Computed values

## 4H-SiC (P63mc), S on C's site next to interstitial F, 4H polytype, charge 0, spin 1/2, on the hexagonal site of C, about Cs symmetry, nucleus: C with 4 Si at 1.84 to 1.88 Å, 1.84 Å from the atom with the most spin
DD-PBE0 on HSE06 geometries results
remark: probably depends on the cell's size; a mean over unlike nuclei or directions
A_iso(¹³C): 46.8 MHz
dipolar part of the ¹³C hyperfine interaction, (A∥ − A_iso)/2: 0.60 MHz
N↑ − N↓ in the atom's Voronoi cell: 0.026 electrons

## C (Fd3̄m, #227), substitutional Au (Au_C), charge 0, spin 3/2, about Td symmetry, nucleus: C with 4 C at 1.52 to 1.54 Å, 5.07 Å from the atom with the most spin, mean of 12 alike
r2SCAN on HSE06 geometries results
remark: in a test radical the isotropic part was over 25% off the all-electron value
A_iso(¹³C): 2.35 MHz
dipolar part of the ¹³C hyperfine interaction, (A∥ − A_iso)/2: 0.47 MHz

## alpha-Al2O3 (R-3c), C on Al's site next to Ge on Al's site, charge -1, spin 1/2, about C3 symmetry, nucleus: C with 3 O at 1.41 Å and 1 Ge at 1.91 Å, part of the defect, 1.91 Å from the atom with the most spin
DD-PBE0 on HSE06 geometries results
remark: this charge is never the stable one
A_iso(¹³C): 24.3 MHz
dipolar part of the ¹³C hyperfine interaction, (A∥ − A_iso)/2: 3.60 MHz
N↑ − N↓ in the atom's Voronoi cell: 0.024 electrons

## cubic BN, complex of a vacancy on the N sublattice and C on the N site (V_N–C_N), charge +1, spin 1/2, about Cs symmetry, nucleus: C with 4 B at 1.49 to 1.62 Å, part of the defect, 4.1 Å from the atom with the most spin
HSE06 hybrid DFT results
A_iso(¹³C): 0.76 MHz
dipolar part of the ¹³C hyperfine interaction, (A∥ − A_iso)/2: 4.45 MHz
N↑ − N↓ in the atom's Voronoi cell: 0.030 electrons
l = 0 projected spin population in the atom's PAW sphere: 0.001 electrons
integrated p spin density inside the atomic PAW sphere: 0.020 electrons

## alpha-quartz SiO2 (P3221), C on O's site next to Zr on Si's site, charge +1, spin 1/2, about C1 symmetry, nucleus: C with 1 O at 1.35 Å, 1 Si at 1.82 Å and 1 Zr at 2.13 Å, part of the defect and with the most spin
DD-PBE0 on HSE06 geometries results
remark: a lower, rearranged state exists
A_iso(¹³C): 81.4 MHz
dipolar part of the ¹³C hyperfine interaction, (A∥ − A_iso)/2: 56.1 MHz
N↑ − N↓ in the atom's Voronoi cell: 0.662 electrons

## monoclinic HfO2 (P21/c), C on O's site next to Y on Hf's site, charge 0, spin 1/2, on the O site with 3 Hf at a mean 2.08 Å, about C1 symmetry, nucleus: C with 1 O at 1.47 Å, 2 Hf at 2.14 to 2.23 Å and 1 Y at 2.83 Å, part of the defect and with the most spin
r2SCAN on HSE06 geometries results
remark: in a test radical the isotropic part was over 25% off the all-electron value
A_iso(¹³C): 149 MHz
dipolar part of the ¹³C hyperfine interaction, (A∥ − A_iso)/2: 66.6 MHz